First-principles data

| crystal | method | remark | shortest adatom–Mo bond length at the saddle point of the hop with the lowest activation energy [Å] | transition-state height above the clean surface's topmost atom, for the lowest-barrier hop [Å] | Bader charge at the transition state for the most favourable hop [e] | Hirshfeld spin moment (absolute value) of the diffusing adatom at the top of the lowest hopping barrier [μB] |
|---|---|---|---|---|---|---|
| a single Co adatom on Mo(110) with Sn in a quarter of its top layer | r2SCAN+rVV10 | the added element's arrangement is assumed | 2.33 | 1.62 | -0.01 | 2.07 |